Computed values

- natisite-type lithium titanium silicate: r²SCAN+D4 total magnetic moment per atom 0.0 μ_B/atom
- GeNa₂O₆Re (P2₁/c, monoclinic): r2SCAN total magnetic moment per atom 0.1 μ_B/atom
- LiPSr (Pnma, orthorhombic): PBE total magnetic moment per atom 0.0 μ_B/atom
- AlBaLaO₄ (P4/mmm, tetragonal): r2SCAN total magnetic moment per atom 0.0 μ_B/atom
- Al₃CuLu₃Ni₂ (P6̄2m, hexagonal): r2SCAN total magnetic moment per atom 0.0 μ_B/atom
- BaBeHBr3 (P21/c): HSE06+D3 total magnetic moment per atom 0.0 μ_B/atom
- RaS₃Zr (Cmc2₁, orthorhombic): r²SCAN+rVV10 total magnetic moment per atom 0.0 μ_B/atom
- F₄Li₂Mn (C2/c, monoclinic): r²SCAN+U+rVV10 (remark: the magnetic order is undecided) total magnetic moment per atom 0.7 μ_B/atom